First-principles data

compound & symmetry & system & theory & remark & γ$_{surf}$ [J/m²] & experiment \\
\hline
B27 BFe & - & (010) facet, slab thickness = 8.8 Å & PW91 & doubtful: it includes the strain energy of another functional's geometry & 3.10 & - \\
Heusler Co$_2$SnV & - & (110) facet, slab thickness = 4.2 Å & DFT-PBEsol & - & 1.54 & - \\
SrAlGe & P-6m2 & (11-20) surface, 8.7 Å film & DFT (LDA) & doubtful: it includes the strain energy of another functional's geometry & 0.99 & - \\
B$_2$FeNi & No. 11 & (010) facet, slab thickness = 6.0 Å & DFT-PBE & doubtful: it includes the strain energy of another functional's geometry & 3.07 & - \\
Ti2HfCN2 & I4/mmm & (110) surface, 8.9 Å film & PET-OMAD-S (machine-learned potential) & - & 1.36 & - \\
Al$_2$Si & No. 164 & (10$\bar{1}$0) facet, slab thickness = 7.4 Å & DFT-PBE & - & 0.79 & - \\
C$_3$GeSn$_4$ & No. 160 & (11$\bar{2}$0) facet, slab thickness = 9.4 Å & DFT-PBE & - & 0.87 & - \\
wurtzite InN & No. 186 & (11$\bar{2}$0) facet, slab thickness = 7.2 Å & DFT-PBE & - & 1.25 & - \\
L10 NiPt & No. 123 & (110) facet, slab thickness = 7.7 Å & EAM (force field) & - & 2.48 & - \\
L10 FePt & No. 123 & (110) facet, slab thickness = 9.5 Å & DFT-PBE & doubtful: it includes the strain energy of another functional's geometry & 2.12 & - \\
La2Sn & P63/mmc & (10-10) surface, 14.7 Å film & DFT-PBE & - & 0.82 & - \\
NiAs-type IrSn & P63/mmc & (11-20) surface, 4.0 Å film & DFT-PBE & - & 1.41 & - \\
NbVO5 & Pmn21 & (100) surface, 5.6 Å film & PET-MAD-S 1.6+D3(BJ) (machine-learned potential) & - & 0.67 & - \\
baddeleyite-type HfO$_2$ & - & (010) facet, slab thickness = 10.3 Å & DFT-PBE & doubtful: it includes the strain energy of another functional's geometry & 2.52 & - \\
HfO$_4$Sn & No. 109 & (110) facet, slab thickness = 4.8 Å & LAK & doubtful: it includes the strain energy of another functional's geometry & 1.53 & - \\
L12 La3In & Pm-3m & (111) surface, 11.7 Å film & DFT-PBEsol & doubtful: it includes the strain energy of another functional's geometry & 0.96 & - \\
LiPd$_2$Sb & No. 225 & (110) facet, slab thickness = 9.0 Å & WC & - & 0.96 & - \\
hexagonal GeSb2Te4 & R-3m & (10-11) surface, 3.7 Å film & DFT-PBE & - & 0.31 & - \\
TiMoN2 & P-6m2 & (11-20) surface, 7.2 Å film & DFT-PBEsol & - & 2.42 & - \\
Cu2O & Pn-3m & (111) surface, 7.4 Å film & vdW-DF2 & - & 0.87 & - \\
AuLiSn & No. 194 & (10$\bar{1}$0) facet, slab thickness = 12.3 Å & PET-OMAD-S (machine-learned potential) & - & 1.07 & - \\
Nb$_3$W & No. 225 & (110) facet, slab thickness = 6.9 Å & DFT-PBE & - & 2.42 & - \\
rock-salt VC & Fm-3m & (001) surface, 16.6 Å film & DFT-PBE & - & 1.21 & VC (Fm-3m): mean surface energy 1.35 J/m² \\
TlIn2P3 & P3m1 & (11-20) surface, 8.4 Å film & MACE-MPA-0 (machine-learned potential) & - & 0.48 & - \\
CrW$_4$ & No. 166 & (0001) facet, slab thickness = 13.5 Å & PW91 & doubtful: it includes the strain energy of another functional's geometry & 3.60 & - \\
CaMgS$_2$ & No. 166 & (11$\bar{2}$0) facet, slab thickness = 7.7 Å & DFT-PBE & doubtful: it includes the strain energy of another functional's geometry & 0.87 & - \\
NbCu & P63/mmc & (10-10) surface, 10.3 Å film & PET-OMat-S (machine-learned potential) & - & 1.09 & - \\
FeCoB & Fmmm & (110) surface, 3.6 Å film & DFT-r2SCAN & doubtful: it includes the strain energy of another functional's geometry & 2.58 & - \\
FeB-type MnB & Pnma & (001) surface, 6.1 Å film & DFT-r2SCAN & doubtful: it includes the strain energy of another functional's geometry & 3.44 & - \\
NiTi & No. 11 & (010) facet, slab thickness = 9.9 Å & r2SCAN+rVV10 & doubtful: it includes the strain energy of another functional's geometry & 2.64 & - \\
HfZrCN & R3m & (11-20) surface, 9.8 Å film & SevenNet-l3i5 (machine-learned potential) & - & 2.64 & - \\
FeB-type SiTi & - & (001) facet, slab thickness = 5.0 Å & DFT-PBEsol & doubtful: it includes the strain energy of another functional's geometry & 2.64 & - \\